Simulation summary

[HSE] Cd6S5Te (R3), at a pressure of 6 GPa: lattice constant a = 7.131 Å, c-axis length = 20.15 Å, crystal density = 5.402 g/cm3, ⟨dNN⟩ = 2.498 Å, shortest Cd nearest-neighbour distance = 2.462 Å, longest Cd–X distance (X = first-shell neighbor) = 2.723 Å
[GGA-PBEsol] In2Al3P4Sb (Imm2) (remark: without LO-TO splitting): maximum zone-center phonon frequency (no LO-TO splitting) = 431 cm⁻¹